Simulation summary

compound & system & method & remark & mean bond length of N bound to 3 cations (at the surface) [Å] & mean Bader charge of N bound to 3 cations (at the surface) [e] \\
\hline
isolated AlN(11-20) slab of 10 cation planes built from the P6_3mc wurtzite phase & clean film held at -2% biaxial lattice strain & r²SCAN+rVV10 & not checked against measurements & 1.81 & -2.35 \\
a free-standing (11-20) film of 7 cation layers cut from wurtzite (P63mc) GaN & bare & r²SCAN+rVV10 & not checked against measurements & 1.87 & -1.53 \\